First-principles data

| Compound | Space group | Case | Method | Result |
|---|---|---|---|---|
| CdHgO₃Zn | P1 | - | hybrid DFT (HSE06) | cell volume per atom 15.0 A^3/atom |
| ordered TaGe₀.₅Si₁.₅ | P4/nmm | on the lattice of W2GeSi3 | DFT (PBEsol) | mean density of states in a window of roughly ±0.4 eV centred on E_F 0.270 states/eV per atom |